SrY2Al9 (R-3m) by revTPSS (remark: doubtful: it includes the strain energy of another functional's geometry) -> formation energy -0.3 eV atom⁻¹
PdPbF6 (#148) by PET-MAD-S 1.6 (machine-learned potential) -> formation energy -1.9 eV atom⁻¹
CuNi4Al5 (#123) by PBEsol -> formation energy -0.6 eV atom⁻¹
NbTi2MoB4 (#38) by HSE06 -> formation energy -0.9 eV atom⁻¹
Nb4Ge3Sn (Pm) by r2SCAN+SOC -> formation energy 0.0 eV atom⁻¹
InSbTe3 (#36) by HSE06+D3(BJ) -> formation energy -0.2 eV atom⁻¹
InAl3Sb3As (#160) by PET-OMat-S (machine-learned potential) -> formation energy -0.2 eV atom⁻¹
ThOHCl (R-3m) by rVV10 -> formation energy -2.5 eV atom⁻¹
YCuAl5 (#123) by vdW-DF-cx (remark: doubtful: it includes the strain energy of another functional's geometry) -> formation energy -0.3 eV atom⁻¹
LiTaSe2 (#187) by PET-OMat-S+D3(BJ) (machine-learned potential) -> formation energy -1.0 eV atom⁻¹
PrIrSi (#129) by PET-OMat-S (machine-learned potential) -> formation energy -0.9 eV atom⁻¹
AuCuHgSiS4 (#82) by HSE06 -> formation energy -0.4 eV atom⁻¹